Al6As5Sb [P3m1], cell parameters taken from Ga6As5Sb by GGA-PBEsol -> calculated band gap 0.6 eV
anti-rutile Ti2N, +1.5% uniaxial deformation along [110], cell otherwise fixed by HSE06 hybrid DFT -> calculated band gap 0.0 eV